[PET-OMat-S (machine-learned potential)] C49 ZrSi2: E_form = -0.65 eV per atom [observed: formation enthalpy -159.41 kJ/mol, or -0.55073 eV/atom (298 K)]
[SevenNet-l3i5 (machine-learned potential)] TaWTe4 (Cm) (remark: doubtful: it includes the strain energy of another functional's geometry): E_form = -0.16 eV per atom